First-principles data

According to WC, Ga6P5As (P3m1) (+4.5% shear strain between [0001] and [1-100]) has an E_strained − E_unstrained of 5.149 meV/atom and a τ of 1.744 GPa.

At the PET-OMat-S (machine-learned potential) level, InAl3O6 (Cm) (-0.75% biaxial strain in the (100) plane) shows an E_strained − E_unstrained of 1.054 meV/atom and an average in-plane stress (σxx + σyy)/2 (tensile > 0) of -2.103 GPa.

According to PET-MAD-S 1.6 (machine-learned potential), K2BiCPO7 (P21/m) (+3% uniaxial strain along [100]) has an E_strained − E_unstrained of 1.656 meV/atom and a uniaxial stress (+ tensile, − compressive) of 1.090 GPa.

According to GGA-PBEsol, InGa2AlSb4 (R3m) (+3% biaxial strain in the (0001) plane) has an E_strained − E_unstrained of 16.18 meV/atom and an average in-plane stress (σxx + σyy)/2 (tensile > 0) of 2.740 GPa.

At the GGA-PBEsol level, orthorhombic lanthanum titanium trioxide (#62) (+0.75% biaxial strain in the (001) plane) shows an E_strained − E_unstrained of 0.933 meV/atom and an average in-plane stress (σxx + σyy)/2 (tensile > 0) of 1.871 GPa.

According to GGA-PBEsol, tetragonal ordered Hf0.25Zr0.75O2 (#115) (+2% uniaxial strain along [110], other dimensions held) has an E_strained − E_unstrained of 6.009 meV/atom and a uniaxial stress (+ tensile, − compressive) of 9.140 GPa.

At the PET-OMat-S (machine-learned potential) level, monoclinic InGaAl5As7 (#8) (+2% uniaxial strain along [010], other dimensions held) shows an E_strained − E_unstrained of 3.390 meV/atom and a uniaxial stress (+ tensile, − compressive) of 2.229 GPa.

According to PET-OMat-S (machine-learned potential), AlGaO3 (R-3) (-1.5% biaxial strain in the (0001) plane) has an E_strained − E_unstrained of 6.335 meV/atom and an average in-plane stress (σxx + σyy)/2 (tensile > 0) of -7.308 GPa.